Within HSE06 on r²SCAN geometries, an O atom (bonded to 1 In and 2 Ga; 2.81 Å from the defect) at an O vacancy (charge +2; the missing O was bonded to 1 In, 2 Ga and 1 Zn; nearest metals In at 2.3 Å, Zn at 2.3 Å, Ga at 2.4 Å, Ga at 2.7 Å and Ga at 2.9 Å) in a-InGaZnO4 (remark: such values missed their lab check; a learned potential made the glass; includes a lasting rearrangement of the glass) is found to have an oxygen-17 quadrupolar coupling C_Q of 5.25 MHz.